Simulation summary

Compound & System & Method & Remark & Result \\
\hline
hydroxylated β-Ga$_2$O$_3$(010) surface with 5.8 terminal and 5.8 bridging OH groups per nm² & Ga atom (in CH2Ga; bonded to C, and to 3 O of the surface) of the adsorbed product of the step O-GaMe2* → O-Ga(CH2)* + CH4 (earlier: GaMe3 binds at O-H and loses Me as CH4), 0.73 nm⁻² coverage & r²SCAN ΔSCF on r²SCAN+rVV10 geometries & its lab check passed, but had no case like this; its calibration, in a metal, may not carry over; the product may have lower forms & Ga 2p3/2 core-level binding energy (CLBE, from the surface's pre-adsorption vacuum level, aligned to one measured peak) 1122.85 eV \\
pristine GaN (10-10) facet & surface Ga atom (bonded to 4 N, and to Al of the adsorbate; 1.1 Å below the adsorbate-free surface's top heavy atom) beside reacted AlMe3 (split into CH3Al (on Ga and N) and 2 × CH3 (on Ga)), 1.01 nm⁻² coverage & PBEsol ΔSCF on r²SCAN+rVV10 geometries & its lab check passed, but had no case like this; its calibration, in a metal, may not carry over; other products may be lower & Ga 2p3/2 core-level binding energy (CLBE, from the surface's pre-adsorption vacuum level, aligned to one measured peak) 1121.69 eV \\
amorphous Si$_2$N$_2$O surface with NH$_2$, OH and NH densities of 1.7, 3.4 and 3.4 nm⁻², respectively & Ga atom (bonded to 3 C, and to O of the surface) of intact adsorbed GaMe3, 0.85 nm⁻² coverage & r²SCAN ΔSCF on r²SCAN+rVV10 geometries & its lab check passed, but had no case like this; one small patch, and a learned potential made the glass; the surface is metastable, as it has a lower form; its calibration, in a metal, may not carry over & Ga 2p3/2 core-level binding energy (CLBE, from the surface's pre-adsorption vacuum level, aligned to one measured peak) 1121.29 eV \\
bare W(110) slab & Ga atom (bonded to 3 C, and to 3 W of the surface) of intact adsorbed GaEt3, 0.88 nm⁻² coverage & r²SCAN ΔSCF on r²SCAN+rVV10 geometries & its lab check passed, but had no case like this; its calibration, in a metal, may not carry over; at best metastable, as a reacted form is lower & Ga 2p3/2 core-level binding energy (CLBE, Fermi-level reference, aligned to one measured peak) 1115.96 eV \\
pristine GaAs (110) facet & surface Ga atom (bonded to 3 As, and to O of the adsorbate; 0.4 Å below the adsorbate-free surface's top heavy atom; one of 2 alike) beside intact adsorbed O3, 0.74 nm⁻² coverage & r²SCAN ΔSCF on r²SCAN+rVV10 geometries & its lab check passed, but had no case like this; its calibration, in a metal, may not carry over; at best metastable, as a reacted form is lower; a bond of the surface opens & Ga 2p3/2 core-level binding energy (CLBE, from the surface's pre-adsorption vacuum level, aligned to one measured peak) 1122.09 eV \\
pristine In$_{0.5}$Ga$_{0.5}$As (110) facet & surface Ga atom (bonded to 3 As, and to O of the adsorbate; 2.6 Å below the adsorbate-free surface's top heavy atom) beside intact adsorbed O2, 0.69 nm⁻² coverage & HSE06 ΔSCF on r²SCAN+rVV10 geometries & its lab check passed, but had no case like this; the alloy is an ordered stand-in; its calibration, in a metal, may not carry over; a bond of the surface opens & Ga 2p3/2 core-level binding energy (CLBE, from the surface's pre-adsorption vacuum level, aligned to one measured peak) 1121.94 eV \\
clean CoSi$_2$(111) with the surface stacking sequence Si/Co/Si & Ga atom (in a molecule with no bond to the surface; bonded to 3 C) of intact adsorbed GaEt3, 0.91 nm⁻² coverage & r²SCAN ΔSCF on r²SCAN+rVV10 geometries & its lab check passed, but had no case like this; its calibration, in a metal, may not carry over; at best metastable, as a reacted form is lower; a charge-transfer final state, so the main line may lie higher & Ga 2p3/2 core-level binding energy (CLBE, Fermi-level reference, aligned to one measured peak) 1115.05 eV \\
bare Co(0001) slab & Ga atom (in ClGa; bonded to Cl, and to 3 Co of the surface) of reacted GaCl3 (split into ClGa (on Co) and 2 × Cl (on Co)), 1.19 nm⁻² coverage & PBEsol ΔSCF on r²SCAN+rVV10 geometries & its lab check passed, but had no case like this; its calibration, in a metal, may not carry over; other products may be lower & Ga 2p3/2 core-level binding energy (CLBE, Fermi-level reference, aligned to one measured peak) 1116.56 eV \\
amorphous InGaZnO$_4$ with 6.9 OH groups/nm² & surface Ga atom (bonded to 4 O, and to N of the adsorbate; 1.0 Å below the adsorbate-free surface's top heavy atom) beside the adsorbed product of the step O-Zr(NMe2)3* + H2O → O-Zr(NMe2)2(OH)* + HNMe2 (earlier: Zr(NMe2)4 binds at O-H and loses NMe2 as HNMe2), 0.86 nm⁻² coverage & r²SCAN ΔSCF on r²SCAN+rVV10 geometries & its lab check passed, but had no case like this; one small patch, and a learned potential made the glass; the surface is metastable, as it has a lower form; its calibration, in a metal, may not carry over; the product may have lower forms & Ga 2p3/2 core-level binding energy (CLBE, from the surface's pre-adsorption vacuum level, aligned to one measured peak) 1121.78 eV \\